First-principles data

- MgZr2TiN in P4/mmm: r2SCAN d ln M/d ln V 1.39, bulk modulus −V(∂P/∂V) 134 GPa
- NbFeSi in Pnma: r2SCAN d ln M/d ln V 1.72, bulk modulus −V(∂P/∂V) 181 GPa
- Ni3VSe2S2 in Cmm2: r2SCAN d ln M/d ln V 0.94, bulk modulus −V(∂P/∂V) 47.4 GPa
- Ti4N in Pm-3m: r2SCAN d ln M/d ln V 4.22, bulk modulus −V(∂P/∂V) 164 GPa
- Cu2Cr3NbS8 in C2: r2SCAN d ln M/d ln V 0.44, bulk modulus −V(∂P/∂V) 95.9 GPa
- Ni3RhPd in P-1: r2SCAN d ln M/d ln V 0.61, bulk modulus −V(∂P/∂V) 212 GPa
- Cu2MnSn3S8 in R-3m: r2SCAN d ln M/d ln V 0.11, bulk modulus −V(∂P/∂V) 70.5 GPa
- Y3Ga3Al in C2/m: r2SCAN d ln M/d ln V 0.05, bulk modulus −V(∂P/∂V) 76.2 GPa